Computed values

Formula, Functional, Remark, Result
gas-phase ion-pair formation e⁻ + SiH3(OiPr) → SiH3⁻ + OiPr⁺ (rearranged) + e⁻, B2GP-PLYP-D3(BJ)//ωB97X-D3(BJ), not checked against measurements, thermochemical onset at 0 K 9.11 eV
gas-phase reaction SiBr(OMe)3 → Si(OMe)3 + Br, a collision-limit estimate on r2SCAN-D4//PBE0-D3(BJ), not checked against measurements, log10 of the upper-bound first-order rate constant (s⁻¹) in the high-pressure limit at 200 °C -28.7; log10 of the upper-bound first-order rate constant (s⁻¹) in the high-pressure limit at 300 °C -20.7; log10 of the upper-bound first-order rate constant (s⁻¹) in the high-pressure limit at 400 °C -15.1